DFT results

Nb, Al<sub>Nb</sub>, 1 in 32 by r2SCAN -> average DOS within approximately ±0.4 eV of the Fermi level 1.279 states/eV per atom
chalcopyrite MgSiAs2 (I-42d), Au substituting for Si, 6.25% Au by HLE17 (remark: doubtful: the moment doesn't fit the electron count, so bands are partly filled on this k-mesh) -> total spin moment per cell 2.019 μ_B, maximum local spin moment 0.223 μ_B
Ir<sub>4</sub>Co<sub>3</sub>Ru<sub>2</sub> (Imm2) by HSE06 (remark: doubtful: it includes the strain energy of another functional's geometry) -> ΔE<sub>f</sub> 0.4 eV/atom
CrMoAs<sub>2</sub> (Pmc2<sub>1</sub>) by HSEsol -> average DOS within approximately ±0.2 eV of the Fermi level 0.423 states/eV per atom
Ca<sub>2</sub>Zn<sub>6</sub>Si<sub>3</sub> (P31m), neutral V<sub>Zn</sub> (4-fold site), 33-atom cell by LDA -> average DOS within approximately ±0.4 eV of the Fermi level 0.284 states/eV per atom
MnPd<sub>5</sub>As (P4/mmm), Ge<sub>As</sub>, 1 in 4 by r2SCAN -> average DOS within approximately ±0.4 eV of the Fermi level 0.333 states/eV per atom, spin polarization around the Fermi energy 20.53 %, total spin moment per cell 18.07 μ_B, maximum local spin moment 4.331 μ_B
Mn2IrSi (F-43m) by SevenNet-l3i5 (machine-learned potential) -> atomic volume 13 Å^3/atom
LiCu2Ag2Zn4 (Immm) by SevenNet-0 (machine-learned potential) -> atomic volume 15 Å^3/atom